GB diffusion of Ta in the Σ5 (210)[001] symmetric tilt GB of fcc Cu | r2SCAN (remark: this method missed its lab check) | E_m(Ta_i) along [001], interstitial or interstitialcy 1.69 eV | E_m(Ta_i) along [12̄0], interstitial or interstitialcy 1.69 eV
In-Ga-O in the amorphous phase (In:Ga at. ratio 3:1), O atom (bonded to 3 In and 1 Ga; 2.90 Å from the defect) at an O vacancy holding two H (charge 0; as two H on metals; the missing O was bonded to 4 In; nearest metals In at 2.2 Å, In at 2.2 Å, In at 2.2 Å, In at 2.4 Å and In at 3.7 Å) | HSE06 on r2SCAN geometries (remark: such values missed their lab check; a learned potential made the glass) | ¹⁷O QCC (C_Q) -1.81 MHz
m-hafnia, complex formed by a vacancy on the hafnium sublattice and a vacancy on the oxygen sublattice (V_{Hf}–V_{O}), O site with 3 Hf ligands, mean bond length 2.08 Å, net spin moment 1 μB when the charge is +1 and 0 μB when it is 0 | r2SCAN (remark: such energies were too low in their lab check) | vertical PL energy, conduction band electron captured by the defect at q = +1 2.49 eV
β-Ga2O3 (C2/m) with Pb on 8.33% of the Ga sites (3.2×10²¹ cm⁻³), periodic array of neutral dopants, site beside 6 O, at the undoped r2SCAN lattice, site symmetry m, no spin-orbit coupling | r2SCAN (remark: not checked against measurements; its carriers are neither clearly free nor bound) | calculated VBM-referenced mean energy of the in-gap impurity band (IB) for minority spin 2.86 eV | calculated lower edge of the minority-spin impurity band in the gap relative to the VBM 2.05 eV | calculated energy above E_v of the top of the minority-spin impurity band in the band gap 3.10 eV | degree of filling of the minority-spin dopant band in the forbidden gap 8 % | percentage lead character of the dopant-induced in-gap band in the minority spin channel 38 % | contribution of the atoms neighboring Pb to the minority-spin in-gap impurity band 49 %
Ir(cyclo[CCH₂CH₂CHCHCH₂CH₂CH])(EtCp) on the Ir(100) surface | r2SCAN+rVV10//rev-vdW-DF2 (remark: the same calculation in rev-vdW-DF2 missed its lab check; an adsorbate's ring lies on the surface, and has nearly left its metal) | formation energy E_f with respect to solid iridium and gaseous CH₄ and H₂ 11.84 eV
H_i near the interface between amorphous SiO₂ and β-Ga₂O₃(2̄01), 5.2 Å into the β-Ga2O3 from interface 1, bonded to 1 O at charge +1, bonded to 1 Ga at charge -1 | HSE06 (remark: one site in one model; the H stays a proton, with its electrons on the stack's own atoms; this method missed its lab check) | Fermi-contact term A_iso for Ga-69, atom of highest spin density, q = 0 2383.2 MHz
Si₄O₅N₂ in non-crystalline form, reaction Si-O + HBr → Si-Br + H-O of one molecule with one Si-O bond, at one Si–O–Si linkage of 132°, 1.62 Å breaking bond selected for a low-energy saddle point, target Si bonded to 2 O and 2 N, leaving O to 2 Si | rev-vdW-DF2 on r2SCAN+rVV10 geometries (remark: the same calculation in r2SCAN+rVV10 missed its lab check on reaction energies; a learned potential made the glass; the attacked bond doesn't fully break) | E(product) − E(empty glass) − E(free molecule) 0.12 eV
HZO (HfZrO₄) [Pc, No. 7], complex formed by yttrium on the hafnium site and yttrium on the zirconium site (Y_{Hf}–Y_{Zr}), ordered alloy, lowest-energy configuration for each charge state | r2SCAN (remark: the pair may not be bound; not checked against measurements) | lowest of the three principal elastic dipole components, charge -2, Fermi level pinned to the VBM (positive = lattice dilation) 13.3 eV | middle eigenvalue of the elastic dipole tensor, charge state -2, E_F at the valence band maximum (positive for lattice expansion) 20.1 eV | maximum eigenvalue of the elastic dipole tensor P_ij for q = -2 and E_F = E_VBM (positive = expansive) 26.8 eV
elemental silver (Ag) [Fm3̄m, No. 225], unsupported (111) film with a thickness of 1.19 nm, made, slab of 5 atomic layers, ordered F adlayer (6.9 atoms/nm²) on the top surface, 300 K, transport along [101̄] | r2SCAN (remark: not checked against measurements) | G_ball/W 10.0 G₀/nm | conductance per unit cross-section in the ballistic limit 0.654 ×10¹⁵ S/m² | conductance per unit cross section relative to bulk in the ballistic limit 0.720 | conductivity ratio σ/σ_bulk assuming equal, constant relaxation times 0.564 | ballistic conductance relative to the clean film along the same crystal direction 0.702
titania (TiO₂) [P4₂/mnm, No. 136], rutile-type structure, shear on (010) along [001], other stresses relaxed | r2SCAN | small-strain shear modulus 128 GPa
Al₂O₃/Al₀.₂₅Ga₀.₇₅N(0001), added F atom (bonded to 2 Al at 1.90 to 2.10 Å and 1 Ga at 1.98 Å; 0.8 Å into the amorphous Al2O3 from the interface at the Ga face (0001) of Al0.25Ga0.75N) at an O vacancy with added F (charge +1; 0.8 Å into the amorphous Al2O3 from the interface at the Ga face (0001) of Al0.25Ga0.75N) in a stack | r2SCAN ΔSCF on HSE06 geometries (remark: atoms' shifts narrowly missed their lab check; one small model of the interface; the glass has partly ordered) | fluorine 1s core-electron binding energy (ref. Al₀.₂₅Ga₀.₇₅N VBM, single-line experimental calibration) 685.42 eV
gallium(III) nitride (GaN), complex formed by calcium on the gallium site and phosphorus on the nitrogen site (Ca_{Ga}–P_{N}), charge 0, spin 1/2, about C3v symmetry, nucleus: Ga with 4 N at 1.96 to 1.97 Å, 3.06 Å from the atom with the most spin | PBEsol on HSE06 geometries | ⁶⁹Ga nuclear quadrupole coupling eQV_zz/h 1.04 MHz | local spin population from Voronoi analysis 0.002 electrons
hexagonal lanthana [P3̄m1, No. 164], complex formed by yttrium on the lanthanum site and zirconium on the lanthanum site (Y_{La}–Zr_{La}), charge 0, spin 1/2, about Cs symmetry, nucleus: La with 7 O at 2.37 to 2.97 Å, 3.62 Å from the atom with the most spin, mean of 2 alike | HSE06 (remark: this charge is never the stable one) | local spin population from Voronoi analysis 0.059 electrons | p-orbital spin population in the atom's PAW sphere 0.002 electrons | integrated d spin density inside the atomic PAW sphere 0.025 electrons | f-orbital spin population in the atom's PAW sphere 0.008 electrons
a-InGaZnO₄ (low density, 4.75 g/cc), O atom (of a hydroxyl; neighbours Ga at 1.87 Å (which has 4 O), In at 2.21 Å (6 O); H at 0.964 Å; 0.96 Å from the defect) at interstitial H (charge +1; as a hydroxyl; nearest metals Ga at 2.4 Å, In at 2.7 Å, Ga at 3.3 Å, Zn at 3.5 Å and Ga at 3.7 Å), 1 eV broadening applied, energy calibrant: measured ZnO peak | r2SCAN with a full core hole (remark: not checked against measurements; a learned potential made the glass) | O K-edge absorption cross section at the 1st of 2 peaks 1.76 Mb | O K-edge absorption cross section at the 2nd of 2 peaks 0.80 Mb
oxygen vacancy in amorphous mixed In–Ga oxide, metal ratio In:Ga = 2:1, sample #8, 180 atoms | HISS + transition-state theory with r2SCAN prefactors (remark: a learned potential made the glass; not checked against measurements) | log10 D_0 (cm²/s), q = +2, 100–400 °C -0.6
H-terminated Ge(001)-(2×1) except at the reaction site, reaction CH3* + H* → CH4(g) (recombinative desorption) at the two atoms of one dimer (Ge-CH3 and Sn-H), slab model with a 2.56 nm² lateral cell | HSE06-D3(BJ)//r2SCAN+rVV10 (remark: not checked against measurements; the surface rearranged as it relaxed) | reaction energy ΔE_r to the isolated products 0.68 eV | ΔE_r to the adsorbed product state, prior to desorption 0.46 eV | desorption energy of the volatile product 0.23 eV
hydroxylated w-ZnO(0001) with a bridging OH coverage of 5.6 nm⁻², surface Zn atom (bonded to H and 3 O; 1.0 Å below the adsorbate-free surface's top heavy atom) beside reacted SiHMe3 (split into C3H9Si (on O) and H (on Zn)), adsorbed at a surface density of 0.92 × 10¹⁴ per cm² | PBEsol ΔSCF on r2SCAN+rVV10 geometries (remark: its lab check passed, but had no case like this; the slab has an unscreened polarization field; the slab's own field lowers the top's lines by roughly 0.2 eV against the substrate's; its calibration, in a metal, may not carry over; other products may be lower) | Zn 2p3/2 core-level binding energy (CLBE, from the surface's pre-adsorption vacuum level, aligned to one measured peak) 1024.02 eV
gaseous CrF2, name: chromium difluoride | binary-encounter-Bethe (BEB) theory on G0W0 levels//ωB97X-D3(BJ) (remark: not checked against measurements) | σ_max (total electron-impact ionization) 6.32 Å² | electron energy at the ionization cross section maximum 110 eV
amorphous In-Ga-Zn-O (In:Ga:Zn = 4:1:1), O atom (bonded to 2 In and 1 Ga at 1.84 to 2.13 Å), non-defective cell, melt-quench realization 7 | HSE06 on r2SCAN geometries (remark: such values missed their lab check; a learned potential made the glass) | ¹⁷O QCC (C_Q) 5.68 MHz
β-Si3N4(0001) with 6.0 NH2 and 6.0 NH per nm², etch step (*N)Si(OH)3 + H2O(g) + H2O(g) → *NH + H2O(g) + Si(OH)4(g) (H2O breaking the last Si-N back bond, with a second H2O as the proton's relay; once the site has reacted with 2 H2O), 1.50 nm² cell | r2SCAN+rVV10 (remark: not checked against measurements) | ΔE_ads of the co-adsorbed reactant pair (negative if favorable) -1.32 eV | reaction energy ΔE_r (free reactants → free products) -0.07 eV | reaction energy ΔE_r (free reactants to adsorbed products, desorption excluded) -1.64 eV | desorption energy E_des of both gas-phase products 1.57 eV
cubic yttria [Ia3̄, No. 206], complex formed by zirconium on the yttrium site and a vacancy on the oxygen sublattice (Zr_{Y}–V_{O}), most favourable atomic arrangement for each defect charge | HSE06 (remark: not checked against measurements) | trap level E_t − E_v (+/0) 4.97 eV | ∂(ε(+1/0) − E_VBM)/∂P 16 meV/GPa | pressure coefficient of E_C − ε(+1/0) 13 meV/GPa
metathesis reaction SiHCl₃ + SiF₄ → SiHCl₂F + SiClF₃ in the gas phase | ωB97M-V//ωB97X-D3(BJ) (remark: not checked against measurements) | activation enthalpy at 298 K relative to the separated reactants on the singlet surface 155.6 kJ/mol
AlSb (F-43m) with Ge on 6.25% of the Al sites (1.1×10²¹ cm⁻³), periodic array of neutral dopants, at the undoped r2SCAN+rVV10 lattice, no spin-orbit coupling | TASK on r2SCAN geometries (remark: not checked against measurements) | dopant-induced VB edge shift (host-core reference) -0.028 eV | spectral weight retained by the valence band edge 99 % | fraction of the valence band edge state on germanium 1.2 % | VBM spin splitting (minority − majority) 0.030 eV | ΔE_C on doping (host-core aligned) 0.010 eV | unfolded spectral weight of the conduction band minimum 81 %
SiH3(NMe2) adsorbed on α-quartz SiO2(0001) with 9.7 F per nm², intact molecule, surface coverage 0.70 nm^-2 | RPBE-D3//r2SCAN+rVV10 (remark: not checked against measurements) | adsorption energy, negative when adsorption is favourable -0.26 eV